Relaxed structures from a DFT study of these cases:
- bis(acetylacetonato)dioxomolybdenum adsorbed on a full inhibitor layer of (dimethylamino)trimethylsilane (bound by SiMe3(NMe2) + H* → SiC3H9* + C2H7N; 2.7 per nm²) on amorphous Al2O3 with 7.2 OH per nm²
- the reaction O-H* + MoO2(acac)2 → O-MoO2(acac)* + Hacac (MoO2(acac)2 = bis(acetylacetonato)dioxomolybdenum) at a full inhibitor layer of (dimethylamino)trimethylsilane (bound by SiMe3(NMe2) + H* → SiC3H9* + C2H7N; 2.7 per nm²) on amorphous Al2O3 with 7.2 OH per nm²
- the reaction O-[C3H9Si]* + MoO2(acac)2 → O-MoO(acac)2(O[C3H9Si])* (MoO2(acac)2 = bis(acetylacetonato)dioxomolybdenum) at a full inhibitor layer of (dimethylamino)trimethylsilane (bound by SiMe3(NMe2) + H* → SiC3H9* + C2H7N; 2.7 per nm²) on amorphous Al2O3 with 7.2 OH per nm²
- bis(acetylacetonato)dioxomolybdenum adsorbed on a full inhibitor layer of (dimethylamino)trimethylsilane (bound by SiMe3(NMe2) + H* → SiC3H9* + C2H7N; 2.7 per nm²), less one molecule per cell, on amorphous Al2O3 with 7.2 OH per nm²
- the reaction O-H* + MoO2(acac)2 → O-MoO2(acac)* + Hacac (MoO2(acac)2 = bis(acetylacetonato)dioxomolybdenum) at a full inhibitor layer of (dimethylamino)trimethylsilane (bound by SiMe3(NMe2) + H* → SiC3H9* + C2H7N; 2.7 per nm²), less one molecule per cell, on amorphous Al2O3 with 7.2 OH per nm²
- the reaction O-[C3H9Si]* + MoO2(acac)2 → O-MoO(acac)2(O[C3H9Si])* (MoO2(acac)2 = bis(acetylacetonato)dioxomolybdenum) at a full inhibitor layer of (dimethylamino)trimethylsilane (bound by SiMe3(NMe2) + H* → SiC3H9* + C2H7N; 2.7 per nm²), less one molecule per cell, on amorphous Al2O3 with 7.2 OH per nm²

They can include metastable forms and reference structures, such as a clean host or a free molecule. Learned potentials proposed many of the starting structures, and made any amorphous part.

A slab (Al36C19H52MoO67Si3), relaxed in r2SCAN+rVV10 with the first 52 atoms held:
178
Lattice="10.3634 0 0 -0.0736 10.699 0 0 0 32.5" pbc="T T F"
H 0.559 4.656 6
H 9.607 0.713 6.199
H 5.632 10.403 6.731
O 0.467 5.129 6.829
O 9.748 10.666 6.761
H 9.216 6.821 7.071
O 5.081 10.394 7.52
H 5.85 3.325 7.611
H 1.074 0.032 7.696
O 8.667 6.339 7.703
O 9.895 2.857 7.856
O 7.309 9.059 7.923
O 7.394 1.112 8.008
O 5.21 2.731 8.013
O 2.407 3.369 8.13
Al 9.449 4.684 8.081
Al 1.776 5.05 8.104
O 2.843 6.349 8.106
Al 8.641 10.293 8.097
O 1.708 0.529 8.281
Al 1.059 2.227 8.485
Al 5.694 1.061 8.626
O 7.882 4.029 8.639
O 9.609 8.793 8.656
Al 8.473 2.212 8.85
Al 5.698 9.097 8.78
Al 8.071 7.672 8.858
O 3.776 9.044 9.201
Al 3.864 3.176 9.336
O 0.419 4.942 9.326
O 9.387 0.712 9.424
Al 3.141 7.388 9.432
O 4.031 1.361 9.509
O 6.329 7.542 9.528
Al 2.936 10.63 9.5
O 5.972 10.427 9.972
Al 6.879 4.149 10.114
O 0.801 2.328 10.245
O 5.134 4.168 10.174
Al 10.305 8.272 10.16
O 1.593 7.613 10.329
O 9.011 7.104 10.36
O 7.605 2.534 10.503
O 2.728 4.054 10.619
Al 0.226 0.58 10.739
O 4.096 6.629 10.674
Al 0.954 4.024 10.781
O 1.936 10.629 10.955
O 7.274 5.504 11.122
Al 5.875 6.843 11.183
O 9.971 9.604 11.252
Al 4.009 4.947 11.604
Al 5.908 10.117 11.64
Al 8.88 5.924 11.698
O 10.054 4.545 11.933
Al 8.016 1.823 12.087
Al 1.998 7.306 12.088
O 9.728 1.294 12.225
O 6.399 8.434 12.187
O 4.417 10.532 12.495
O 6.907 0.543 12.59
O 2.485 5.681 12.555
O 5.236 5.992 12.625
O 0.29 7.5 12.713
Al 2.572 10.416 12.707
O 4.525 3.587 12.761
Al 10.119 9.178 12.911
O 7.65 3.149 13.147
O 2.734 8.567 13.08
O 2.322 1.446 13.275
O 8.667 6.035 13.47
O 0.868 10.28 13.601
Al 0.366 1.267 13.737
Al 3.549 2.541 13.769
Al 6.046 3.361 13.765
Al 9.645 4.35 13.791
Al 7.038 8.422 13.867
Al 5.416 0.228 14.035
O 8.792 8.876 14.053
Al 2.291 5.409 14.291
Al 5.171 6.132 14.335
O 0.241 2.906 14.351
Al 10.003 6.959 14.438
O 5.118 1.909 14.455
O 0.587 5.474 14.513
H 1.614 3.353 14.71
O 2.597 3.717 14.709
O 6.643 9.94 14.793
O 6.013 4.69 14.906
O 3.522 6.588 14.868
O 6.497 7.133 14.895
O 3.87 10.029 14.877
Al 2.853 8.36 14.964
O 9.32 0.948 15.094
O 1.001 8.015 15.187
O 8.692 4.172 15.305
Al 8.348 10.184 15.371
Al 7.579 5.551 15.525
H 3.747 10.338 15.787
Al 9.363 2.633 15.93
O 8.927 6.779 15.9
H 2.193 1.309 16.01
H 0.916 8.108 16.146
H 8.672 7.606 16.349
H 3.701 1.994 16.68
O 2.921 8.583 16.732
C 2.702 1.633 16.924
H 1.554 5.232 16.931
O 8.568 9.323 16.852
O 7.886 2.429 17.096
H 5.539 7.006 17.149
H 5.971 9.768 17.136
O 0.16 2.766 17.185
H 3.247 4.717 17.163
O 7.152 5.102 17.274
H 4.875 0.328 17.557
H 2.802 0.745 17.552
C 2.241 4.684 17.583
O 5.335 3.065 17.692
Si 1.637 2.917 17.797
C 5.186 10.047 17.841
H 0.707 7.518 17.964
Si 3.95 8.644 17.989
H 0.81 10.616 18.032
Mo 6.908 3.545 18.091
C 4.976 7.102 18.078
H 4.401 6.187 18.216
H 9.548 6.707 18.344
Si 9.202 9.192 18.368
H 9.863 0.881 18.521
H 2.27 5.221 18.536
C 10.154 7.592 18.554
C -0.059 10.633 18.693
H 5.671 10.176 18.808
H 5.72 7.15 18.876
O 8.551 4.034 19.418
H 4.493 2.07 19.501
C 1.657 2.549 19.649
H 0.104 7.547 19.601
H 7.171 8.356 19.577
C 3.031 8.847 19.614
H 2.424 9.754 19.649
C 7.916 9.139 19.721
H 0.296 10.624 19.725
O 7.014 1.94 19.755
O 5.887 4.457 19.774
H 2.371 7.999 19.81
H 7.405 10.094 19.829
H 2.038 1.551 19.868
H 0.643 2.6 20.042
H 0.403 5.103 20.096
H 2.272 3.274 20.188
C 8.673 4.837 20.394
H 3.761 8.895 20.43
C 4.742 1.653 20.472
H 8.478 1.786 20.483
H 4.325 0.645 20.56
C 6.213 1.591 20.67
C 6.27 5.231 20.705
H 8.439 8.931 20.661
H 4.477 6.366 20.821
C 10.061 5.039 20.922
C 7.604 5.486 21.023
O 8.974 1.509 21.309
H 4.285 2.256 21.26
H -0.025 4.166 21.519
C 5.166 5.864 21.503
H 10.128 5.928 21.547
H 7.822 6.167 21.834
C 6.727 1.116 21.909
H 4.599 5.078 22.009
C 8.074 1.098 22.174
H 5.539 6.573 22.241
H 6.037 0.771 22.665
H 9.248 10.473 23.247
C 8.656 0.616 23.452
H 9.266 1.404 23.898
H 7.885 0.306 24.153

A slab (Al36C14H44MoO65Si3), relaxed in r2SCAN+rVV10 with the first 52 atoms held:
163
Lattice="10.3634 0 0 -0.0736 10.699 0 0 0 32.5" pbc="T T F"
H 0.559 4.656 6
H 9.607 0.713 6.199
H 5.632 10.403 6.731
O 0.467 5.129 6.829
O 9.748 10.666 6.761
H 9.216 6.821 7.071
O 5.081 10.394 7.52
H 5.85 3.325 7.611
H 1.074 0.032 7.696
O 8.667 6.339 7.703
O 9.895 2.857 7.856
O 7.309 9.059 7.923
O 7.394 1.112 8.008
O 5.21 2.731 8.013
O 2.407 3.369 8.13
Al 9.449 4.684 8.081
Al 1.776 5.05 8.104
O 2.843 6.349 8.106
Al 8.641 10.293 8.097
O 1.708 0.529 8.281
Al 1.059 2.227 8.485
Al 5.694 1.061 8.626
O 7.882 4.029 8.639
O 9.609 8.793 8.656
Al 8.473 2.212 8.85
Al 5.698 9.097 8.78
Al 8.071 7.672 8.858
O 3.776 9.044 9.201
Al 3.864 3.176 9.336
O 0.419 4.942 9.326
O 9.387 0.712 9.424
Al 3.141 7.388 9.432
O 4.031 1.361 9.509
O 6.329 7.542 9.528
Al 2.936 10.63 9.5
O 5.972 10.427 9.972
Al 6.879 4.149 10.114
O 0.801 2.328 10.245
O 5.134 4.168 10.174
Al 10.305 8.272 10.16
O 1.593 7.613 10.329
O 9.011 7.104 10.36
O 7.605 2.534 10.503
O 2.728 4.054 10.619
Al 0.226 0.58 10.739
O 4.096 6.629 10.674
Al 0.954 4.024 10.781
O 1.936 10.629 10.955
O 7.274 5.504 11.122
Al 5.875 6.843 11.183
O 9.971 9.604 11.252
Al 4.009 4.947 11.604
Al 5.905 10.122 11.644
Al 8.881 5.926 11.7
O 10.055 4.544 11.934
Al 8.017 1.821 12.086
Al 1.994 7.308 12.089
O 9.73 1.298 12.223
O 6.39 8.434 12.187
O 4.41 10.523 12.512
O 6.911 0.542 12.587
O 2.486 5.685 12.552
O 5.233 5.992 12.629
O 4.542 3.575 12.742
O 0.28 7.494 12.708
Al 2.561 10.406 12.702
Al 10.111 9.172 12.911
O 2.724 8.565 13.09
O 7.66 3.145 13.153
O 2.321 1.437 13.264
O 8.665 6.027 13.474
O 0.861 10.275 13.598
Al 0.364 1.26 13.735
Al 3.554 2.534 13.739
Al 6.05 3.352 13.762
Al 9.647 4.344 13.788
Al 7.024 8.422 13.868
O 8.775 8.883 14.042
Al 5.389 0.213 14.057
Al 2.292 5.412 14.284
Al 5.17 6.13 14.34
O 0.249 2.898 14.363
Al 9.999 6.949 14.44
O 5.108 1.904 14.457
O 0.59 5.469 14.511
H 1.617 3.351 14.677
O 2.601 3.715 14.661
O 6.621 9.938 14.798
O 6.008 4.68 14.906
O 3.518 6.59 14.877
O 6.504 7.123 14.891
O 3.876 9.994 14.918
Al 2.836 8.356 14.985
O 9.32 0.945 15.082
O 0.978 8.014 15.179
O 8.709 4.174 15.307
Al 8.329 10.191 15.35
Al 7.583 5.547 15.519
H 2.331 1.444 15.811
H 3.746 10.286 15.834
Al 9.368 2.625 15.919
O 8.932 6.777 15.908
H 0.894 8.137 16.135
H 8.676 7.606 16.355
O 2.832 8.597 16.755
O 8.53 9.337 16.827
C 2.638 1.505 16.858
H 3.712 1.701 16.901
O 7.806 2.415 16.99
H 3.345 4.487 16.954
H 1.714 5.21 16.982
O 0.123 2.749 17.238
H 2.437 0.525 17.291
O 7.166 5.072 17.254
H 5.757 7.775 17.311
C 2.404 4.539 17.503
H 4.763 6.34 17.559
Si 1.658 2.833 17.751
C 5.04 7.305 17.991
O 5.398 3.038 18.149
Mo 7.011 3.533 18.132
Si 3.523 8.365 18.211
H 0.827 9.949 18.18
H 9.918 6.973 18.351
Si 8.845 9.246 18.44
H 10.21 0.625 18.532
H 2.63 4.986 18.471
H 4.641 10.633 18.454
H 8.212 6.869 18.759
C -0.02 10.281 18.785
H 5.558 7.087 18.927
C 9.12 7.459 18.914
H 1.716 6.795 18.977
C 3.967 9.995 19.03
H 7.23 0.194 19.247
H 6.501 9.256 19.15
H 3.068 10.574 19.247
C 2.348 7.555 19.433
C 7.38 9.839 19.42
C 1.82 2.545 19.597
O 8.04 2.606 19.638
O 6.734 4.877 19.766
H 0.28 10.232 19.836
H 1.528 1.545 19.916
H 2.871 2.688 19.87
H 1.696 8.293 19.902
H 9.389 7.406 19.974
H 4.455 9.794 19.989
H 1.234 3.284 20.151
H 2.921 7.068 20.229
H 7.546 9.697 20.493
C 8.326 2.84 20.874
C 7.151 4.965 20.957
H 10.095 1.697 21.072
H 7.063 7.069 21.16
H 8.617 0.811 21.389
C 9.115 1.768 21.545
C 7.953 3.986 21.556
H 5.631 6.23 21.725
C 6.721 6.187 21.706
H 9.236 1.961 22.609
H 8.263 4.107 22.583
H 7.109 6.209 22.721

A slab (Al36C9H38O61Si3), relaxed in r2SCAN+rVV10 with the first 52 atoms held:
147
Lattice="10.3634 0 0 -0.0736 10.699 0 0 0 27.5" pbc="T T F"
H 0.559 4.656 6
H 9.607 0.713 6.199
H 5.632 10.403 6.731
O 0.467 5.129 6.829
O 9.748 10.666 6.761
H 9.216 6.821 7.071
O 5.081 10.394 7.52
H 5.85 3.325 7.611
H 1.074 0.032 7.696
O 8.667 6.339 7.703
O 9.895 2.857 7.856
O 7.309 9.059 7.923
O 7.394 1.112 8.008
O 5.21 2.731 8.013
O 2.407 3.369 8.13
Al 9.449 4.684 8.081
Al 1.776 5.05 8.104
O 2.843 6.349 8.106
Al 8.641 10.293 8.097
O 1.708 0.529 8.281
Al 1.059 2.227 8.485
Al 5.694 1.061 8.626
O 7.882 4.029 8.639
O 9.609 8.793 8.656
Al 8.473 2.212 8.85
Al 5.698 9.097 8.78
Al 8.071 7.672 8.858
O 3.776 9.044 9.201
Al 3.864 3.176 9.336
O 0.419 4.942 9.326
O 9.387 0.712 9.424
Al 3.141 7.388 9.432
O 4.031 1.361 9.509
O 6.329 7.542 9.528
Al 2.936 10.63 9.5
O 5.972 10.427 9.972
Al 6.879 4.149 10.114
O 0.801 2.328 10.245
O 5.134 4.168 10.174
Al 10.305 8.272 10.16
O 1.593 7.613 10.329
O 9.011 7.104 10.36
O 7.605 2.534 10.503
O 2.728 4.054 10.619
Al 0.226 0.58 10.739
O 4.096 6.629 10.674
Al 0.954 4.024 10.781
O 1.936 10.629 10.955
O 7.274 5.504 11.122
Al 5.875 6.843 11.183
O 9.971 9.604 11.252
Al 4.009 4.947 11.604
Al 5.88 10.12 11.64
Al 8.896 5.922 11.702
O 10.069 4.545 11.962
Al 8.005 1.816 12.091
Al 1.992 7.284 12.081
O 9.727 1.315 12.208
O 6.366 8.449 12.192
O 4.378 10.537 12.495
O 6.868 0.558 12.581
O 2.481 5.661 12.565
O 5.233 5.978 12.625
O 0.275 7.432 12.663
Al 2.543 10.393 12.693
O 4.508 3.593 12.785
Al 10.094 9.139 12.903
O 2.738 8.531 13.081
O 7.61 3.119 13.178
O 2.291 1.441 13.284
O 8.621 5.921 13.507
O 0.885 10.237 13.531
Al 0.365 1.217 13.728
Al 3.506 2.548 13.761
Al 6.013 3.339 13.804
Al 9.697 4.332 13.838
Al 7.064 8.508 13.871
Al 5.344 0.233 14.034
O 8.814 8.616 13.959
Al 2.259 5.413 14.296
Al 5.135 6.158 14.329
O 0.216 2.874 14.401
Al 9.951 7.037 14.433
O 5.047 1.912 14.49
O 0.555 5.515 14.546
O 2.58 3.721 14.741
H 1.617 3.345 14.786
O 6.496 7.149 14.813
O 6.594 9.982 14.778
O 6.027 4.723 14.93
O 3.494 6.572 14.893
O 3.848 10.01 14.898
O 9.412 0.819 14.952
Al 2.828 8.359 14.97
Al 7.648 5.623 15.096
O 0.973 8.048 15.167
O 8.638 4.15 15.355
Al 8.01 10.647 15.678
Al 9.208 2.5 15.793
H 3.758 10.214 15.845
O 8.866 6.749 15.92
H 2.261 1.441 16.033
H 0.793 8.27 16.089
O 7.568 1.605 16.244
H 8.569 7.588 16.317
O 2.969 8.595 16.725
H 6.942 1.886 16.911
O 8.351 9.45 16.884
H 1.563 4.677 16.961
H 1.718 0.184 17.136
C 2.166 1.178 17.091
O 10.011 2.48 17.314
H 3.177 1.111 17.506
H 0.638 6.589 17.608
H 5.313 9.525 17.646
H 3.039 4.033 17.693
C 1.958 4.129 17.818
Si 1.121 2.462 17.981
H 4.09 6.096 18.004
H 6.874 6.927 18.067
H 0.158 8.232 18.053
H 6.04 0.368 18.237
Si 2.613 8.082 18.228
C 0.859 7.419 18.279
Si 7.684 9.252 18.379
C 5.965 9.985 18.395
H 1.778 4.742 18.702
H 8.524 6.925 18.7
C 3.874 6.824 18.788
C 7.559 7.428 18.758
H 4.805 7.33 19.045
H 0.617 7.089 19.294
H 8.917 0.481 19.364
H 5.509 9.816 19.373
H 1.669 10.064 19.386
H 3.421 10.171 19.377
C 2.585 9.479 19.474
H 3.542 6.277 19.673
C 8.707 10.135 19.657
C 1.027 2.104 19.811
H 7.163 7.277 19.766
H 9.696 9.689 19.775
H 0.615 1.127 20.054
H 2.021 2.169 20.263
H 0.397 2.859 20.292
H 2.61 9.066 20.488
H 8.218 10.121 20.635

A slab (Al36C19H52MoO67Si3), relaxed in r2SCAN+rVV10 with the first 52 atoms held:
178
Lattice="10.3634 0 0 -0.0736 10.699 0 0 0 32.5" pbc="T T F"
H 0.559 4.656 6
H 9.607 0.713 6.199
H 5.632 10.403 6.731
O 0.467 5.129 6.829
O 9.748 10.666 6.761
H 9.216 6.821 7.071
O 5.081 10.394 7.52
H 5.85 3.325 7.611
H 1.074 0.032 7.696
O 8.667 6.339 7.703
O 9.895 2.857 7.856
O 7.309 9.059 7.923
O 7.394 1.112 8.008
O 5.21 2.731 8.013
O 2.407 3.369 8.13
Al 9.449 4.684 8.081
Al 1.776 5.05 8.104
O 2.843 6.349 8.106
Al 8.641 10.293 8.097
O 1.708 0.529 8.281
Al 1.059 2.227 8.485
Al 5.694 1.061 8.626
O 7.882 4.029 8.639
O 9.609 8.793 8.656
Al 8.473 2.212 8.85
Al 5.698 9.097 8.78
Al 8.071 7.672 8.858
O 3.776 9.044 9.201
Al 3.864 3.176 9.336
O 0.419 4.942 9.326
O 9.387 0.712 9.424
Al 3.141 7.388 9.432
O 4.031 1.361 9.509
O 6.329 7.542 9.528
Al 2.936 10.63 9.5
O 5.972 10.427 9.972
Al 6.879 4.149 10.114
O 0.801 2.328 10.245
O 5.134 4.168 10.174
Al 10.305 8.272 10.16
O 1.593 7.613 10.329
O 9.011 7.104 10.36
O 7.605 2.534 10.503
O 2.728 4.054 10.619
Al 0.226 0.58 10.739
O 4.096 6.629 10.674
Al 0.954 4.024 10.781
O 1.936 10.629 10.955
O 7.274 5.504 11.122
Al 5.875 6.843 11.183
O 9.971 9.604 11.252
Al 4.009 4.947 11.604
Al 5.88 10.117 11.639
Al 8.895 5.921 11.702
O 10.073 4.542 11.969
Al 8.004 1.814 12.091
Al 1.997 7.28 12.079
O 9.728 1.316 12.22
O 6.369 8.443 12.18
O 4.378 10.543 12.489
O 6.873 0.55 12.583
O 2.477 5.652 12.568
O 5.233 5.98 12.621
O 0.283 7.436 12.664
Al 2.546 10.4 12.688
O 4.489 3.612 12.804
Al 10.101 9.142 12.902
O 2.752 8.53 13.068
O 7.597 3.11 13.179
O 2.268 1.46 13.284
O 8.628 5.936 13.501
O 0.897 10.236 13.523
Al 0.372 1.215 13.744
Al 3.486 2.556 13.764
Al 6.006 3.323 13.825
Al 9.707 4.348 13.848
Al 7.068 8.491 13.854
Al 5.353 0.232 14.031
O 8.817 8.623 13.953
Al 2.261 5.409 14.301
Al 5.133 6.148 14.324
Al 9.958 7.048 14.432
O 5.013 1.904 14.464
O 0.181 2.868 14.454
O 0.562 5.521 14.553
O 2.58 3.719 14.803
O 6.496 7.139 14.803
O 6.584 9.943 14.764
H 1.629 3.349 14.875
O 6.016 4.717 14.937
O 3.493 6.567 14.884
Al 2.84 8.364 14.946
O 3.84 10.032 14.886
O 9.461 0.785 14.993
Al 7.639 5.636 15.095
O 0.988 8.065 15.155
O 8.625 4.174 15.332
Al 9.072 2.482 15.715
Al 7.995 10.641 15.658
H 3.794 10.165 15.849
O 8.871 6.76 15.903
O 7.409 1.606 15.959
H 0.804 8.313 16.071
H 8.576 7.58 16.332
H 1.59 1.4 16.703
O 3.033 8.597 16.7
H 7.098 2.004 16.805
H 4.459 2.945 16.885
O 8.379 9.531 16.924
H 5.261 1.405 17.131
H 0.839 6.322 17.371
O 9.341 2.5 17.473
H 4.158 5.838 17.521
C 4.801 2.242 17.649
H 1.313 4.059 17.6
H 0.669 0.243 17.656
H 2.431 0.205 17.699
C 1.566 0.869 17.66
H 6.923 6.96 17.876
H 0.293 7.912 17.899
H 5.544 9.85 17.975
O 6.991 2.965 18.106
H 2.986 3.927 18.132
C 1.022 7.117 18.095
Si 2.75 7.818 18.104
H 3.943 1.887 18.206
C 1.955 3.81 18.449
C 4.047 6.509 18.377
Si 7.884 9.187 18.456
C 5.778 2.924 18.551
H 8.534 6.774 18.57
H 5.01 6.988 18.555
C 7.615 7.355 18.625
O 9.51 4.777 18.722
C 6.259 10.047 18.78
H 6.463 0.424 18.905
Si 1.511 2.112 19.071
Mo 8.902 3.262 19.098
H 0.752 6.71 19.073
H 1.751 4.552 19.224
H 3.815 5.897 19.25
H 3.664 9.656 19.541
H 7.18 7.148 19.606
C 2.817 8.972 19.575
H 10.075 9.12 19.596
H 9.459 0.05 19.715
O 0.001 2.219 19.721
C 5.367 3.513 19.727
H 1.909 9.569 19.656
H 5.815 9.668 19.704
C 9.151 9.684 19.729
H 4.332 3.44 20.02
O 7.431 4.563 20.12
H 3.552 1.271 20.332
O 7.864 1.96 20.374
C 6.216 4.402 20.405
H 2.901 8.383 20.494
C 2.532 1.588 20.555
H 8.778 9.438 20.729
H 2.027 0.756 21.05
H 5.573 6.305 21.093
O 9.6 4.051 21.17
H 2.573 2.415 21.27
C 5.667 5.289 21.484
H 5.771 1.004 21.632
C 7.724 1.835 21.642
H 6.985 10.512 21.663
H 4.685 4.957 21.821
C 6.749 0.778 22.066
C 9.313 3.624 22.307
H 6.365 5.317 22.321
C 8.381 2.596 22.593
H 6.661 0.71 23.148
H 0.189 5.153 23.142
C 10.036 4.254 23.471
H 8.196 2.365 23.633
H 0.406 3.546 23.867
H 9.345 4.493 24.281

A slab (Al36C19H52MoO67Si3), relaxed in r2SCAN+rVV10 with the first 52 atoms held:
178
Lattice="10.3634 0 0 -0.0736 10.699 0 0 0 32.5" pbc="T T F"
H 0.559 4.656 6
H 9.607 0.713 6.199
H 5.632 10.403 6.731
O 0.467 5.129 6.829
O 9.748 10.666 6.761
H 9.216 6.821 7.071
O 5.081 10.394 7.52
H 5.85 3.325 7.611
H 1.074 0.032 7.696
O 8.667 6.339 7.703
O 9.895 2.857 7.856
O 7.309 9.059 7.923
O 7.394 1.112 8.008
O 5.21 2.731 8.013
O 2.407 3.369 8.13
Al 9.449 4.684 8.081
Al 1.776 5.05 8.104
O 2.843 6.349 8.106
Al 8.641 10.293 8.097
O 1.708 0.529 8.281
Al 1.059 2.227 8.485
Al 5.694 1.061 8.626
O 7.882 4.029 8.639
O 9.609 8.793 8.656
Al 8.473 2.212 8.85
Al 5.698 9.097 8.78
Al 8.071 7.672 8.858
O 3.776 9.044 9.201
Al 3.864 3.176 9.336
O 0.419 4.942 9.326
O 9.387 0.712 9.424
Al 3.141 7.388 9.432
O 4.031 1.361 9.509
O 6.329 7.542 9.528
Al 2.936 10.63 9.5
O 5.972 10.427 9.972
Al 6.879 4.149 10.114
O 0.801 2.328 10.245
O 5.134 4.168 10.174
Al 10.305 8.272 10.16
O 1.593 7.613 10.329
O 9.011 7.104 10.36
O 7.605 2.534 10.503
O 2.728 4.054 10.619
Al 0.226 0.58 10.739
O 4.096 6.629 10.674
Al 0.954 4.024 10.781
O 1.936 10.629 10.955
O 7.274 5.504 11.122
Al 5.875 6.843 11.183
O 9.971 9.604 11.252
Al 4.009 4.947 11.604
Al 5.88 10.117 11.64
Al 8.895 5.921 11.701
O 10.074 4.542 11.969
Al 8.004 1.814 12.091
Al 1.998 7.281 12.079
O 9.729 1.317 12.221
O 6.369 8.444 12.18
O 4.379 10.544 12.49
O 6.874 0.549 12.583
O 2.478 5.653 12.568
O 5.233 5.98 12.62
O 0.285 7.437 12.665
Al 2.547 10.399 12.688
O 4.49 3.611 12.804
Al 10.102 9.143 12.902
O 2.753 8.531 13.068
O 7.597 3.109 13.179
O 2.269 1.459 13.285
O 8.628 5.936 13.501
O 0.898 10.236 13.522
Al 0.373 1.215 13.745
Al 3.488 2.555 13.765
Al 6.006 3.323 13.825
Al 9.709 4.349 13.848
Al 7.07 8.492 13.855
Al 5.355 0.232 14.032
O 8.818 8.624 13.954
Al 2.262 5.409 14.301
Al 5.134 6.149 14.323
Al 9.96 7.049 14.433
O 5.014 1.904 14.466
O 0.183 2.869 14.454
O 0.563 5.522 14.553
O 2.581 3.719 14.802
O 6.496 7.139 14.803
O 6.586 9.944 14.765
H 1.629 3.349 14.873
O 6.017 4.717 14.936
O 3.495 6.567 14.883
Al 2.842 8.364 14.947
O 3.843 10.03 14.888
O 9.464 0.786 14.995
Al 7.64 5.636 15.094
O 0.99 8.065 15.156
O 8.627 4.174 15.332
Al 9.075 2.483 15.717
Al 7.998 10.641 15.659
O 8.872 6.76 15.902
H 3.8 10.162 15.851
O 7.414 1.605 15.963
H 0.807 8.313 16.073
H 8.577 7.579 16.333
H 1.603 1.388 16.699
O 3.035 8.595 16.701
H 7.104 2.003 16.811
H 4.471 2.941 16.893
O 8.38 9.53 16.925
H 5.273 1.401 17.139
H 0.843 6.312 17.368
O 9.35 2.502 17.473
H 4.157 5.832 17.506
H 1.321 4.045 17.594
H 0.681 0.232 17.654
H 2.443 0.196 17.7
C 1.577 0.859 17.658
C 4.813 2.237 17.657
H 6.927 6.958 17.873
H 0.295 7.901 17.896
H 5.545 9.845 17.995
O 7.002 2.962 18.114
H 2.994 3.921 18.128
C 1.025 7.108 18.092
Si 2.752 7.809 18.102
H 3.955 1.881 18.213
C 1.963 3.801 18.444
C 4.051 6.5 18.365
H 5.014 6.98 18.538
Si 7.89 9.183 18.458
C 5.789 2.92 18.56
H 8.535 6.769 18.575
C 7.616 7.352 18.625
O 9.52 4.775 18.728
C 6.269 10.046 18.793
H 6.474 0.423 18.911
Si 1.522 2.104 19.067
Mo 8.915 3.259 19.101
H 0.756 6.701 19.07
H 1.755 4.545 19.216
H 3.825 5.885 19.237
H 7.175 7.146 19.603
C 2.82 8.953 19.58
H 10.091 9.119 19.577
H 3.684 9.617 19.568
H 9.465 0.042 19.723
O 0.011 2.211 19.718
C 5.378 3.509 19.735
H 1.925 9.572 19.651
H 5.834 9.671 19.723
C 9.164 9.675 19.726
H 4.343 3.435 20.029
O 7.442 4.558 20.127
H 3.558 1.252 20.33
O 7.877 1.954 20.38
C 6.227 4.399 20.411
H 2.873 8.355 20.496
C 2.541 1.581 20.552
H 8.802 9.412 20.726
H 2.029 0.758 21.055
H 5.536 6.292 21.078
O 9.615 4.042 21.168
H 2.593 2.413 21.261
C 5.677 5.289 21.488
H 5.796 0.982 21.641
C 7.743 1.827 21.647
H 7.019 10.499 21.673
H 4.717 4.931 21.857
C 6.775 0.764 22.075
C 9.332 3.616 22.308
H 6.397 5.36 22.304
C 8.402 2.588 22.598
H 6.689 0.698 23.157
H 10.326 5.277 23.215
C 10.074 4.247 23.459
H 8.219 2.357 23.638
H 0.645 3.698 23.611
H 9.505 4.203 24.387
